Compound & Space group & Case & Theory & Remark & Result \\
\hline
beta-Ga2O3 & C2/m & Ca on Ga's site next to a vacancy of Ga, on the Ga site with 4 O neighbours at a mean 1.84 Å and the Ga site with 6 O neighbours at a mean 2.00 Å, net spin 1 μB at charge -1 and 0 μB at charge -2 & r2SCAN & one charge is never the lowest (negative U); the carrier changes its orbital on the way; the host also self-traps holes; from an extrapolated curve; such barriers missed their lab check, and real ones can be far lower & classical barrier for hole capture at charge state -2 (configuration-coordinate diagram) 0.07 eV \\
wurtzite GaN & P63mc & Ge on Ga's site next to Li on Ga's site, net spin 2 μB at charge +1 and 1 μB at charge 0 & r2SCAN & the carrier changes its orbital on the way; one charge would lose its carrier to a band; from an extrapolated curve; such barriers missed their lab check, and real ones can be far lower & classical barrier for hole capture at charge state 0 (configuration-coordinate diagram) 0.10 eV; nonradiative hole capture barrier in the Marcus approximation, charge state 0 before capture 0.10 eV \\
wurtzite zinc oxide & No. 186 & vacancy on the zinc sublattice complexed with a nitrogen atom occupying an oxygen lattice site (V$_{Zn}$–N$_{O}$), net spin 1 μB at charge 0 and 2 μB at charge -1, in a metastable form at charge 0 & HSE06 & one charge is never the lowest (negative U); may be a broken-symmetry spin state; from an extrapolated curve; such barriers missed their lab check, and real ones can be far lower & classical barrier for hole capture at charge state -1 (configuration-coordinate diagram) 0.03 eV \\
alpha-quartz silica & No. 154 & vacancy on the oxygen sublattice complexed with a zirconium atom occupying a silicon lattice site (V$_{O}$–Zr$_{Si}$), net spin 0 μB at charge 0 and 1 μB at charge -1 & HISS & from an extrapolated curve; such barriers missed their lab check, and real ones can be far lower & classical electron trapping barrier from configuration-coordinate potential energy curves, defect charge 0 before capture 0.04 eV \\
cubic carbon (C) & No. 227 & substitutional oxygen dopant (O$_{C}$), net spin 1 μB at charge -1 and 0 μB at charge -2 & HISS & such barriers missed their lab check, and real ones can be far lower & classical electron trapping barrier from configuration-coordinate potential energy curves, defect charge -1 before capture 0.01 eV; Marcus barrier for electron capture in charge state -1 0.01 eV \\
alpha-alumina & No. 167 & indium atom occupying an aluminum lattice site (In$_{Al}$), net spin 1 μB at charge +1 and 0 μB at charge 0 & HISS & from an extrapolated curve; such barriers missed their lab check, and real ones can be far lower & classical barrier for hole capture at charge state 0 (configuration-coordinate diagram) 0.09 eV; nonradiative hole capture barrier in the Marcus approximation, charge state 0 before capture 0.10 eV \\
zinc-blende Si$_{0.5}$Ge$_{0.5}$ & No. 216 & oxygen interstitial defect complexed with a vacancy on the silicon sublattice (O$_{i}$–V$_{Si}$), an ordered alloy, net spin 1 μB at charge -1 and 0 μB at charge -2 & DD-r2SCAN & the same atoms are lower as another defect; from an extrapolated curve; such barriers missed their lab check, and real ones can be far lower & classical barrier for hole capture at charge state -2 (configuration-coordinate diagram) 1.42 eV \\
bixbyite indium oxide & - & vacancy on the indium sublattice complexed with a fluorine atom occupying an oxygen lattice site (V$_{In}$–F$_{O}$), on the In site with 6 O neighbours at a mean 2.19 Å, net spin 2 μB at charge +2 and 1 μB at charge +1 & HSE06 & the same atoms are lower as another defect; the carrier changes its orbital on the way; such barriers missed their lab check, and real ones can be far lower & classical electron trapping barrier from configuration-coordinate potential energy curves, defect charge +2 before capture 0.19 eV; Marcus barrier for electron capture in charge state +2 0.26 eV \\
β-Si3N4 & P63/m & vacancy of N next to interstitial H, on the N site with 3 Si neighbours at a mean 1.74 Å, net spin 1 μB at charge -1 and 0 μB at charge -2, in a metastable form at charge -1 & HSE06 & one charge is never the lowest (negative U); from an extrapolated curve; such barriers missed their lab check, and real ones can be far lower & classical barrier for hole capture at charge state -2 (configuration-coordinate diagram) 2.04 eV \\
diamond cubic silicon & No. 227 & ruthenium interstitial defect (Ru$_{i}$), net spin 1 μB at charge +1 and 2 μB at charge 0 & HISS & from an extrapolated curve; such barriers missed their lab check, and real ones can be far lower & classical barrier for hole capture at charge state 0 (configuration-coordinate diagram) 0.15 eV \\
C-type yttrium oxide & - & hydrogen interstitial defect (H$_{i}$), net spin 0 μB at charge +1 and 1 μB at charge 0 & r2SCAN & one charge is never the lowest (negative U); from an extrapolated curve; such barriers missed their lab check, and real ones can be far lower & classical electron trapping barrier from configuration-coordinate potential energy curves, defect charge +1 before capture 0.14 eV; Marcus barrier for electron capture in charge state +1 0.15 eV \\
baddeleyite-type hafnium oxide & - & titanium atom occupying a hafnium lattice site complexed with a fluorine atom occupying an oxygen lattice site (Ti$_{Hf}$–F$_{O}$), on the O site with 3 Hf neighbours at a mean 2.08 Å, net spin 1 μB at charge 0 and 2 μB at charge -1 & HSE06 & such barriers missed their lab check, and real ones can be far lower & classical electron trapping barrier from configuration-coordinate potential energy curves, defect charge 0 before capture 0.01 eV; Marcus barrier for electron capture in charge state 0 0.01 eV \\